Calculated properties

PBE+D3(BJ) gives a two-dimensional structure of GaInS₂ (space group R3m, no. 160) (1L) (remark: doubtful) an electron affinity of 4.55 eV.
PBEsol predicts that the (1 1 1) facet of cubic diamond (carbon) (slab thickness 4.1 Å, H-passivated) has an ionization potential of 4.09 eV.